DFT results

Compound, Case, Theory, Remark, Result
"AB-type thermal ALD of Ni2Si (A = Ni(CO)4, B = Si2H6) on the Ni-terminated δ-Ni2Si(100) surface in the b < a < c cell setting", "doses: 10 Pa for 2 s then 100 Pa for 10 s, with 5 s purges", a mean-field microkinetic model on optB88-vdW//rev-vdW-DF2 (worse than guessing on published processes), "this model missed its lab check; growth from the precursor alone may be false; the model has no sink for the precursor's carbon, so any that stays limits growth; saturation is unsure, as dense layers rebuild the surface; unlimited, CVD-like growth from an endless supply of gas, off the film's composition, with solid C favoured", net growth per cycle (GPC) of Ni at 400 °C 160000 atoms/nm²; net growth per cycle (GPC) of Si at 400 °C 310000 atoms/nm²
"thermal ALD of NiSi2 on Si-terminated NiSi2(111) from Ni(iPr-dad)2, then SiHCl3, then H2", "doses: 10 Pa for 2 s then 100 Pa for 10 s then 100 Pa for 10 s, with 5 s purges, iPr-dad: 1,4-diisopropyl-1,4-diazabutadiene", a mean-field microkinetic model on RPBE//rev-vdW-DF2 (worse than guessing on published processes), "this model missed its lab check; growth from the precursor alone may be false; the model has no sink for the precursor's carbon, so any that stays limits growth; some by-products' volatility is assumed; saturation is unsure, as dense layers rebuild the surface; no growth of NiSi2; that may be false, as this functional puts deposition too far uphill", net growth per cycle (GPC) of Ni at 100 °C 0.00 atoms/nm²; net growth per cycle (GPC) of Si at 100 °C 0.00 atoms/nm²; net growth per cycle (GPC) of Ni at 200 °C 0.00 atoms/nm²; net growth per cycle (GPC) of Si at 200 °C 0.00 atoms/nm²; net growth per cycle (GPC) of Ni at 300 °C 0.00 atoms/nm²; net growth per cycle (GPC) of Si at 300 °C 0.00 atoms/nm²